{"formula": "amorphous In2O3", "case": "O atom (bonded to 4 In; 3.49 Å from the defect) at an O vacancy (charge +2; the missing O was bonded to 3 In; nearest metals In at 2.2 Å, In at 2.4 Å, In at 2.6 Å, In at 3.2 Å and In at 3.6 Å)", "xc": "HSE06 on r²SCAN geometries", "remark": "such values missed their lab check; a learned potential made the glass", "oxygen-17 quadrupolar coupling C_Q [MHz]": 2.31}
{"formula": "bare (111) face of platinum", "case": "(dimethylamino)trimethylsilane adsorbed, 1.07 nm² surface unit cell", "xc": "RPBE//r²SCAN+rVV10", "remark": "not checked against measurements; its electronic state is in doubt", "adsorption energy for molecular (undissociated) adsorption, negative if favourable [eV]": 0.56}
{"formula": "Si4O5N2 on Si(001)", "case": "Si atom (bonded to 2 O at 1.64 to 1.65 Å and 2 Si at 2.37 to 2.41 Å; 2.9 Å from the defect's centre; 0.6 Å into the Si from the interface) at interstitial H (charge +1; 1.7 Å into the amorphous Si4O5N2 from the interface) in a stack", "xc": "r²SCAN ΔSCF on HSE06 geometries", "remark": "atoms' shifts narrowly missed their lab check; one small model of the interface; the frozen core made Si's shifts 12% too large in test molecules", "Si 2p core-level shift (CLS) referenced to the same atom in the defect-free cell [eV]": 0.52}
{"formula": "hexagonal gallium nitride", "case": "Li-on-Ga substitution (Li_Ga), charge -1, spin 1/2, about C3v symmetry, nucleus: Li with 3 N at 1.96 Å, part of the defect, 2.45 Å from the atom with the most spin", "xc": "PBEsol on HSE06 geometries", "a_iso(⁷Li) [MHz]": -0.29, "dipolar HFCC A_dip of ⁷Li (A∥ = A_iso + 2A_dip) [MHz]": 1.47, "⁷Li quadrupolar coupling constant CQ [MHz]": -0.33, "local spin population from Voronoi analysis [electrons]": 0.015}